First-principles data

bismoclite (bismuth oxychloride), +2% [001] uniaxial strain | DFT-LDA | energy relative to the unstrained cell 0.957 meV/atom | uniaxial stress, positive in tension 0.853 GPa
chalcopyrite cadmium germanium arsenide, (001) in-plane biaxial strain of +1.5%, no out-of-plane cell relaxation | MACE-MPA-0 (machine-learned potential) | energy relative to the unstrained cell 4.552 meV/atom | mean in-plane stress, positive in tension 1.773 GPa
rhombohedral ordered Ga0.5In0.5N in R-3m, No. 166, ε_biax = -1.2% in the (0001) plane | GFN1-xTB (tight binding) | energy relative to the unstrained cell 2.319 meV/atom | mean in-plane stress, positive in tension -2.497 GPa
NaLiCl2 in P4/mmm, -4.5% biaxial strain in the (001) plane | WC | energy relative to the unstrained cell 20.49 meV/atom | mean in-plane stress, positive in tension -4.141 GPa
B1 tantalum carbide, -0.75% [111] uniaxial strain | DFT (PBE) (remark: doubtful: it includes the strain energy of another functional's geometry) | energy relative to the unstrained cell 2.417 meV/atom
trigonal ordered Ge0.25Si0.75 in P3m1, No. 156, +0.8% [0001] uniaxial strain | Tersoff (force field) | energy relative to the unstrained cell 0.676 meV/atom | uniaxial stress, positive in tension 1.312 GPa
GeBi2Te4, sheet, +1.6% biaxial strain in its plane | MACE-MPA-0 (machine-learned potential) | energy relative to the unstrained cell 3.244 meV/atom | mean in-plane stress, positive in tension 1.349 N/m
trigonal ordered Hf0.5Zr0.5S2 in P-3m1, No. 164, -1.5% [1-100] uniaxial strain | MACE-MPA-0+D3(BJ) (machine-learned potential) | energy relative to the unstrained cell 2.249 meV/atom | uniaxial stress, positive in tension -2.195 GPa
orthorhombic ordered Sr0.5Ca0.5TiO3 in Cmmm, No. 65, ε_biax = -1% in the (001) plane | r2SCAN meta-GGA | energy relative to the unstrained cell 2.378 meV/atom | mean in-plane stress, positive in tension -3.337 GPa
trigonal ordered MoS1.5Se0.5 in P3m1, No. 156, +3% [1-100] uniaxial strain | DFT-LDA (remark: doubtful: it includes the strain energy of another functional's geometry) | energy relative to the unstrained cell 15.54 meV/atom
rhombohedral ordered AlAs0.5Sb0.5 in R3m, No. 160, ε_biax = -0.8% in the (0001) plane | PBE+D3 (remark: doubtful: it includes the strain energy of another functional's geometry) | energy relative to the unstrained cell -1.011 meV/atom
hexagonal V2NbN3 in P-6, No. 174, ε_biax = +2.25% in the (0001) plane | PET-OMAD-S (machine-learned potential) | energy relative to the unstrained cell 18.41 meV/atom | mean in-plane stress, positive in tension 13.00 GPa
β-Sn3N4 in P63/m, +1% biaxial strain in the (11-20) plane | DFT-LDA | energy relative to the unstrained cell 1.996 meV/atom | mean in-plane stress, positive in tension 2.008 GPa
MnFeCoNi in P2/m, -2.25% biaxial strain in the (001) plane, other dimensions held | DFT (PBE) (remark: doubtful) | energy relative to the unstrained cell 10.24 meV/atom
orthorhombic ordered Zn0.5Hg0.5Se0.5Te0.5 in Pmm2, No. 25, ε_biax = +0.5% in the (100) plane | SevenNet-0 (machine-learned potential) | energy relative to the unstrained cell 0.298 meV/atom | mean in-plane stress, positive in tension 0.319 GPa
tetragonal Pb3SnRu2O9 in P4/mmm, No. 123, ε_biax = +1% in the (100) plane | PET-OMat-S (machine-learned potential) | energy relative to the unstrained cell 2.105 meV/atom | mean in-plane stress, positive in tension 2.466 GPa
monoclinic ordered WGe0.8Si1.2 in Cm, No. 8, ε_biax = +2% in the (001) plane | MACE-MPA-0 (machine-learned potential) | energy relative to the unstrained cell 17.35 meV/atom | mean in-plane stress, positive in tension 9.394 GPa
monoclinic Ti3PtSi4 in Pm, No. 6, ε_biax = +1.5% in the (010) plane | PET-OMAD-S (machine-learned potential) | energy relative to the unstrained cell 4.541 meV/atom | mean in-plane stress, positive in tension 2.876 GPa
InSbTe3, sheet, +1% uniaxial strain along a shortest lattice vector | DFT (PBE) | energy relative to the unstrained cell 0.046 meV/atom | uniaxial stress, positive in tension 0.174 N/m
monoclinic indium oxide (In2O3) in C2/m, No. 12, ε_biax = -2% in the (100) plane | r2SCAN meta-GGA | energy relative to the unstrained cell 9.479 meV/atom | mean in-plane stress, positive in tension -5.605 GPa
monoclinic Sc4InAlN6 in C2/m, No. 12, -2% [001] uniaxial strain | PET-OMat-S (machine-learned potential) | energy relative to the unstrained cell 4.967 meV/atom | uniaxial stress, positive in tension -7.118 GPa
orthorhombic ordered Ba0.5Sr0.5ZrO3 in Amm2, No. 38, ε_biax = -0.5% in the (001) plane | rigid-ion Morse (force field) (remark: doubtful) | energy relative to the unstrained cell 0.786 meV/atom | mean in-plane stress, positive in tension -1.740 GPa
orthorhombic VW3 in Cmmm, No. 65, ε_biax = +2.4% in the (010) plane | PET-OMAD-S (machine-learned potential) | energy relative to the unstrained cell 20.45 meV/atom | mean in-plane stress, positive in tension 8.750 GPa
rhombohedral ordered Ga0.5Al0.5Sb in R3m, No. 160, ε_biax = -2.4% in the (0001) plane | DFT (PBEsol) | energy relative to the unstrained cell 12.92 meV/atom | mean in-plane stress, positive in tension -3.036 GPa